{"compound": "a free-standing (111) film of 5 cation layers cut from cubic P-43m HfO2", "system": "with 4 H2O taken up on each face per 44 Å² cell", "method": "PBEsol on r²SCAN+rVV10 geometries", "remark": "not checked against measurements; the film left that phase as it relaxed, and what it became depends on the search", "slab energy in excess of the bulk crystal and free H2O at 0 K, divided by the total area of both surfaces [J m-2]": -0.572, "relative energy ΔE taking the bulk m-phase (P21/c) and isolated H2O at 0 K as zero [meV per cation]": -2.7}
{"compound": "a-GaZnO (Ga:Zn = 2:1)", "system": "Ga atom (bonded to 5 O; to 4 O without the defect; 1.87 Å from the defect) at an O vacancy (charge +2; the missing O was bonded to 3 Ga; nearest metals Ga at 1.9 Å, Ga at 1.9 Å, Ga at 2.1 Å, Ga at 3.2 Å and Zn at 3.5 Å)", "method": "r2SCAN", "remark": "such values missed their lab check; a learned potential made the glass; includes a lasting rearrangement of the glass", "⁷¹Ga QCC (C_Q) [MHz]": 19.3, "quadrupole asymmetry parameter η": 0.23}
{"compound": "polar orthorhombic (Pca21) ZrO2", "system": "(101) film at +3% biaxial strain, uniform polarization reversal with oxygen crossing the cation planes, through Pbcm", "method": "r²SCAN+rVV10", "volume per cation at the transition state [Å3]": 34.66, "calculated band-gap energy (at the transition state) [eV]": 4.4}
{"compound": "heavily oxygen-doped GaSb (F-43m, 1.1×10²¹ dopant atoms/cm³ on 6.25% of the antimony sites)", "system": "q = 0 dopants in a periodic supercell, undoped-host r2SCAN+rVV10 lattice parameters, 3m site symmetry, scalar-relativistic", "method": "LAK on r²SCAN geometries", "remark": "not checked against measurements; another form is close in energy, and other methods may prefer it; its carriers are neither clearly free nor bound; the conduction band edge is ill-defined", "doping-induced shift of the lowest level of the split conduction band edge [eV]": -1.128, "lowest-sublevel spectral weight of the split conduction band minimum (CBM) [%]": 49, "energy of the second-lowest split conduction-band-edge level in the doped crystal relative to the undoped edge [eV]": 0.616, "unfolding weight of the second CBM sublevel in order of increasing energy [%]": 26, "ΔE on doping (3rd-lowest sublevel of the split CB edge) [eV]": 1.063, "spectral weight of the third-lowest split conduction-band-edge level [%]": 16}
{"compound": "SiO2 on Si0.75Ge0.25(110) pseudomorphic to Si", "system": "Si dangling bond (backed by three O) with added OH (charge 0; 4.5 Å into the amorphous SiO2 from the interface; nearest its centre are O at 0.5 Å, H at 1.0 Å and Si at 1.3 Å) in a stack", "method": "PBEsol on HSE06 geometries", "remark": "atoms' shifts narrowly missed their lab check; one small model of the interface", "defect-induced O 1s core-level binding-energy shift without final-state effects, for an individual atom 4.2 Å from the defect centre [eV]": -0.06}
{"compound": "OH-terminated α-Al2O3(0001) with a bridging OH density of 15.3 nm⁻²", "system": "ordered monolayer of the aminosilane C10H16F9NSi (O-H* + R-SiMe2(NMe2) → O-SiMe2R* + HNMe2, R = 1H,1H,2H,2H-perfluorohexyl), 3.41 molecules/nm², 2 per cell", "method": "BEEF-vdW on rev-vdW-DF2 geometries", "remark": "not checked against measurements", "per-molecule reaction energy ΔEr (from the uncoated surface and gaseous reactant, ΔEr < 0 favorable) [eV]": 1.10}
{"compound": "initially clean Rh(100) after adsorption of 13.9 I atoms per nm²", "system": "reaction I(g) → I(surface), cell area 1.15 nm²", "method": "r²SCAN+rVV10", "remark": "this method missed its lab check; a rebuilt layer, which a real surface needn't reach; its electronic state is in doubt; r2SCAN+rVV10's magnetism here may be an artefact", "mean differential reaction energy over the range from zero to this coverage [eV]": -2.49}
{"compound": "rutile TiO2", "space_group": "P4_2/mnm", "system": "Ti-site Mo, charge -1, spin 3/2, about D2h symmetry, nucleus: Ti with 6 O at 1.90 to 2.01 Å, 2.95 Å from the atom with the most spin, mean of 2 alike", "method": "PBEsol on HSE06 geometries", "remark": "hardly checked against measurements for such a metal; the orbital term is left out, and may be large", "axial component of the ⁴⁷Ti hyperfine tensor, (A∥ − a_iso)/2 [MHz]": -0.30}
{"compound": "amorphous oxide with a metal composition of In:Ga:Zn = 1:2:1", "system": "O atom (bonded to 1 In, 1 Ga and 1 Zn at 1.80 to 2.14 Å), undefected host, quenched structure no. 8", "method": "LAK on r²SCAN geometries", "remark": "such values missed their lab check; a learned potential made the glass", "C_Q(¹⁷O) [MHz]": 4.93}
{"compound": "HfZrO4", "space_group": "Pc", "system": "Hf-site Co, polar orthorhombic phase, Hf and Zr in alternate (001) planes, charge -3, spin 1, about C1 symmetry, nucleus: O with 2 Zr at 2.09 to 2.14 Å and 1 Hf at 2.16 Å, 2.42 Å from the atom with the most spin", "method": "r²SCAN on HSE06 geometries", "remark": "in a test radical the isotropic part was over 25% off the all-electron value", "¹⁷O isotropic hyperfine coupling constant [MHz]": -9.63, "anisotropic part b of the ¹⁷O hyperfine interaction (A∥ = a_iso + 2b) [MHz]": -1.47}
{"compound": "wurtzite GaN", "system": "Ga-site B adjacent to a N vacancy defect, Cs-symmetric defect, net charge +3", "method": "HSE06 at r²SCAN's lattice", "mean B–N distance (defect B to 3 N neighbours) [angstrom]": 1.524}
{"compound": "a-InGaO (In:Ga = 1:5)", "system": "In atom (bonded to 5 O and 1 H; to 6 O without the defect; 1.93 Å from the defect) at an O vacancy holding two H (charge 0; as two H on metals; the missing O was bonded to 1 In and 2 Ga; nearest metals Ga at 1.6 Å, Ga at 2.1 Å, In at 2.4 Å, Ga at 3.2 Å and Ga at 3.6 Å)", "method": "r2SCAN", "remark": "not checked against measurements; a learned potential made the glass; with the core hole its sign may differ", "ΔEB(In 1s, initial state) with respect to the pristine-film In average [eV]": -0.20, "In 1s BE shift (initial state only, same atom, defective minus pristine) [eV]": -0.06}
{"compound": "shorted metal-ferroelectric-metal structure of Pca2_1 ZrO2(111) with Ru(0001) as top and bottom electrodes", "system": "6 cation planes thick, hcp Ru strained to fit the film, abrupt single-domain model, polarization counted from cubic fluorite, with 1/2 F added for each outermost cation at its top interface, at the bottom electrode", "method": "RPBE on r²SCAN+rVV10 geometries", "remark": "the same calculation in r2SCAN+rVV10 missed its lab check; rough, as the potential in the film isn't linear; includes any change in the interface's bonding", "Φn(P away from electrode) − Φn(P toward electrode) [eV]": -0.14}
{"compound": "SiH2Cl2 adsorbed on Si-terminated Mo3Si(110) precovered with 8.9 Cl per nm²", "system": "1.35 nm² cell", "method": "r²SCAN+rVV10//rev-vdW-DF2", "remark": "the same calculation in rev-vdW-DF2 missed its lab check on clean surfaces; it may split as it lands", "adsorbate binding energy (negative = attractive) [eV]": -0.39}
{"compound": "the reaction Zr(N(CH3)2)2* → Zr(CH3NCH2)(N(CH3)2)* + H* on Al-terminated D023-ZrAl3(110)", "method": "harmonic transition-state theory on r²SCAN+rVV10//rev-vdW-DF2", "remark": "the same calculation in rev-vdW-DF2 missed its lab check on barriers; the barrier may be too low, as DFT didn't follow the whole path", "log₁₀ of the forward rate constant kf (s⁻¹) at 200 °C": 7.9, "log₁₀ of the forward rate constant kf (s⁻¹) at 300 °C": 8.8, "log₁₀ of the forward rate constant kf (s⁻¹) at 400 °C": 9.4, "log10 of the reverse rate constant in s⁻¹ at 300 °C, per site at unit coverages": 8.5}
{"compound": "gaseous MnCp(N2)", "system": "name: (cyclopentadienyl)(dinitrogen)manganese", "method": "ωB97M-V//ωB97X-D3(BJ)", "remark": "not checked against measurements", "adiabatic ionisation energy [eV]": 5.65}
{"compound": "TiN(100) with one N at 4.3 Å depth replaced by Co", "method": "rev-vdW-DF2", "remark": "a lower state may have been missed; a lower magnetic state may have been missed", "height h of Co above the top atoms of the bare surface [angstrom]": -4.22, "Δr(Co) relative to the lattice site [angstrom]": 0.08, "shortest Co–Ti distance [angstrom]": 2.22, "Bader net atomic charge Q(Co) [e]": -1.18, "maximum displacement of the host atoms [angstrom]": 0.23}
{"compound": "α-cristobalite SiO2(101) with 4.9 single silanols per nm²", "system": "reaction Y-O-H* + Sn(NMe2)4 → Y-O-Sn(NMe2)3* + HNMe2 (next cycle's ligand exchange; following O-H* + YCp3 → O-Y(C5H5)2* + CpH and then O-Y(C5H5)2* + H2O → O-Y(C5H5)(OH)* + CpH and then O-Y(C5H5)(OH)* + H2O → O-Y(OH)2* + CpH; the grafted Y is bonded to three O and one OH of the surface), 1.63 nm² cell", "method": "transition-state theory on rev-vdW-DF2//r²SCAN+rVV10", "remark": "r2SCAN+rVV10 missed its lab check on barriers; a barrierless path may exist; a surface group had already gained or lost an atom, unlike in the equation; the starting fragment isn't quite the equation's", "log10 of the first-order rate constant in s⁻¹ for barrier crossing from the adsorbed state at 100 °C": 10.6, "log10 of the first-order rate constant in s⁻¹ for barrier crossing from the adsorbed state at 200 °C": 11.1, "log10 of the first-order rate constant in s⁻¹ for barrier crossing from the adsorbed state at 300 °C": 11.5, "log10 of the first-order rate constant in s⁻¹ for barrier crossing from the adsorbed state at 400 °C": 11.7}
{"compound": "W diffusion along the Σ19 (116)[1-10] symmetric tilt grain boundary in bcc Mo", "method": "r2SCAN", "remark": "this method missed its lab check", "activation energy for migration of the W–vacancy pair on Mo sites along [33-1] [eV]": 2.28, "diffusion barrier of the W interstitial or interstitialcy along [1-10] [eV]": 1.12, "diffusion barrier of the W interstitial or interstitialcy along [33-1] [eV]": 3.00}
{"compound": "cristobalite-like GeSe2", "space_group": "I-42d", "system": "Fe interstitial, at the chemical-potential limit giving the lowest formation energy, Δμ(Fe) = -0.36 eV (elemental reference)", "method": "r²SCAN+rVV10 with HSE06 band edges", "remark": "a lower state may be missing; not checked against measurements", "formation energy with the Fermi level at midgap [eV]": 1.04}
{"compound": "MoOCl4* → MoOCl3* + Cl* on H-precovered, Si-terminated tetragonal MoSi2(112) (7.3 H/nm²)", "system": "A = 1.24 nm²", "method": "optB88-vdW//rev-vdW-DF2", "remark": "the same calculation in rev-vdW-DF2 missed its lab check on clean surfaces' barriers; the layer rearranges into a higher form than its reference, and a lower one may exist; the saddle has no imaginary mode on a rigid slab; the surface itself rearranges", "activation barrier relative to the adsorbed reactant [eV]": 0.29}
{"compound": "N on O's site with added H near the interface of amorphous SiO2 on amorphous InGaZnO4 (model 2)", "system": "a-InGaZnO4 side of interface 1, d = 6.4 Å", "method": "HISS", "remark": "one site in one model; includes a wider rearrangement of the stack; an unsure charge correction; the defect moves or rebonds away from this site; its depth differs with its charge; not checked against measurements", "E_bind of H (isolated-atom reference, positive = stable against loss of the atom), same charge +4 with and without the atom [eV]": 2.59}
{"compound": "one Cd atom on suspended single-layer 1H-WSe2 with two adjacent Se2 double vacancies, each an empty column", "method": "RPBE on r²SCAN+rVV10 geometries", "remark": "the same calculation in r2SCAN+rVV10 missed its lab check", "E_sheet + E_free atom − E_sheet+atom at the most stable site [eV]": -0.37, "transition-state energy for penetration relative to the free atom [eV]": 0.91, "energy of the most strongly bound site measured from the adatom state on the pristine sheet [eV]": 0.22, "energy of the penetration transition state referenced to the adatom on the pristine sheet [eV]": 0.77}
{"compound": "Ge(110), with one H on each top Ge atom", "system": "etch step (*Ge)(*GeH)2Ge(OH) + HF(g) → (*Ge)(*GeH)GeF(OH) + *GeH2 (HF breaking the Ge-Ge chain bond), 1.36 nm² cell", "method": "r²SCAN+rVV10", "remark": "not checked against measurements", "energy of adsorption before reaction (negative = favourable) [eV]": -0.55, "reaction energy ΔEr (product relative to isolated reactants) [eV]": 0.43}
{"compound": "a-GaZnO (Ga:Zn = 1:1)", "system": "O atom (bonded to 2 Ga and 1 Zn at 1.83 to 1.97 Å), undefected host, quenched structure no. 7", "method": "r²SCAN with semicore states", "remark": "such values missed their lab check; a learned potential made the glass", "C_Q(¹⁷O) [MHz]": 5.78}
{"compound": "rhombohedral Bi2Se3", "system": "Pt interstitial", "method": "HSE06", "remark": "a lower state may be missing; spin-orbit coupling matters here, and is left out; less sure for a partly filled d or f shell; a charge may not be stable; this method missed its lab check", "transition level (+4/+2) above Ev [eV]": 0.19, "transition level (+4/+2) below Ec [eV]": 0.65}
{"compound": "AlN", "space_group": "P6_3mc", "system": "ordered alloy with boron at a site fraction x = 1/4 on the aluminum sublattice, wurtzite structure, neutral Al3BN4 cell of symmetry Cm, B fills whole (0001) planes, in tension along [0001], other stresses relaxed", "method": "r2SCAN", "remark": "the cell distorts with no load, and only one orientation of that was followed; B has broken a bond, so the cell is no longer wurtzite; on a coarse k-mesh that may miss the band edges", "bandgap between the highest occupied and lowest unoccupied states at the maximum of the r2SCAN stress–strain curve (zero if the guest species contributes free carriers) [eV]": 1.54}
{"compound": "interfacial diffusion of H at the Rh(111)/TaN(0001) coincidence interface with Ta-terminated WC-type TaN", "system": "commensurate 16:13 interface supercell, rotated 13.9°, TaN strained 1.5%/1.5%", "method": "r2SCAN", "remark": "this method missed its lab check; an idealized interface", "diffusion barrier of interstitial H along [-101] [eV]": 0.68, "diffusion barrier of interstitial H along [1-21] [eV]": 0.68}
{"compound": "Cu(100) (clean surface)", "system": "Si atom (bonded to 4 H, and to 2 Cu of the surface) of intact adsorbed SiH4, 0.99 nm⁻² coverage", "method": "PBEsol ΔSCF on r²SCAN+rVV10 geometries", "remark": "not checked against measurements; at best metastable, as a reacted form is lower", "EB(Si 2p3/2) + Φ(adsorbate-free surface) − EB(Si 2p3/2 of Si bonded to 4 H in gas-phase SiH4) [eV]": -2.29}
{"compound": "amorphous In-Ga-Zn oxide (In:Ga:Zn = 3:2:1)", "system": "Zn atom (neighbours O at 1.97, 2.02, 2.05, 2.14 and 2.16 Å; nearest metal In at 2.84 Å), defect-free, quenched sample 4", "method": "r²SCAN ΔSCF", "remark": "not checked against measurements; a learned potential made the glass", "ΔEB(Zn 2p) with respect to the pristine-film Zn average [eV]": -0.03}
{"compound": "gas-phase ligand-exchange reaction SnHCl3 + AlH3 → SnH2Cl2 + AlH2Cl", "method": "CCSD(T)//ωB97X-D3(BJ)", "remark": "not checked against measurements", "heat of reaction ΔH at 298 K [kJ mol⁻¹]": -84.2}
{"compound": "InF3(01-12)", "system": "ligand transfer F* + Ga(CH3)3 → CH3* + GaF(CH3)2, which hands CH3 to a top In atom (originally bonded to 6 F), 1.17 nm² cell", "method": "rev-vdW-DF2//r²SCAN+rVV10", "remark": "not checked against measurements", "ΔE_rxn (separated reactants → separated products) [eV]": -0.01, "ΔE from separated reactants to adsorbed products, prior to desorption [eV]": -1.26, "energy of the desorbed gaseous product relative to its adsorbed state [eV]": 1.25}